Hf3TiC2N2 (P4mm), (110)-oriented surface, 9.1 Å slab / vdW-DF-C09 (remark: doubtful: it includes the strain energy of another functional's geometry) / surface energy σ 1.96 J/m²
Na6SbBi (P-6m2), Na(i)[0], 24-atom supercell / DFT-PBE / maximum host-atom displacement 1.435 angstrom